HSE06 hybrid DFT gives a vacant Si site in sinoite (Si<sub>2</sub>N<sub>2</sub>O) (charge -3, spin 1/2, about C1 symmetry, nucleus: N with 2 Si at 1.63 Å, 3.0 Å from the atom with the most spin) a smallest-magnitude principal value of the ¹⁴N hyperfine tensor of 9.15 MHz, a nitrogen-14 hyperfine interaction tensor eigenvalue with the middle absolute value of 9.19 MHz, a largest-magnitude principal component of the nitrogen-14 hyperfine interaction of 14.2 MHz and a core-polarization correction to the ¹⁴N Fermi-contact hyperfine coupling of -1.42 MHz.

HSE06 hybrid DFT gives N on the O site in A-type La<sub>2</sub>O<sub>3</sub> (charge 0, spin 1/2, on the O site with 6 La at a mean 2.73 Å, about D3d symmetry, nucleus: N with 6 La at 2.76 to 2.77 Å and 6 O at 3.14 to 3.15 Å, part of the defect and with the most spin) a smallest-magnitude principal value of the ¹⁴N hyperfine tensor of -23.2 MHz, a nitrogen-14 hyperfine interaction tensor eigenvalue with the middle absolute value of -23.2 MHz, a largest-magnitude principal component of the nitrogen-14 hyperfine interaction of 83.5 MHz and a core-polarization correction to the ¹⁴N Fermi-contact hyperfine coupling of -37.7 MHz.

HSE06 hybrid DFT gives the H interstitial paired with a N self-interstitial in 2H-AlN (charge +1, spin 1/2, about C1 symmetry, nucleus: N with 1 H at 1.03 Å, 1 N at 1.34 Å and 2 Al at 1.90 to 1.93 Å, part of the defect, 1.34 Å from the atom with the most spin) a smallest-magnitude principal value of the ¹⁴N hyperfine tensor of -8.56 MHz, a nitrogen-14 hyperfine interaction tensor eigenvalue with the middle absolute value of -9.43 MHz, a largest-magnitude principal component of the nitrogen-14 hyperfine interaction of 25.7 MHz and a core-polarization correction to the ¹⁴N Fermi-contact hyperfine coupling of -10.7 MHz.

HSE06 hybrid DFT gives C on the Si site in β-Si<sub>3</sub>N<sub>4</sub> (charge +1, spin 1/2, about Cs symmetry, nucleus: N with 3 Si at 1.73 Å, 2.8 Å from the atom with the most spin, mean of 2 alike) a smallest-magnitude principal value of the ¹⁴N hyperfine tensor of 0.12 MHz, a nitrogen-14 hyperfine interaction tensor eigenvalue with the middle absolute value of 0.14 MHz, a largest-magnitude principal component of the nitrogen-14 hyperfine interaction of 3.48 MHz and a core-polarization correction to the ¹⁴N Fermi-contact hyperfine coupling of -0.90 MHz.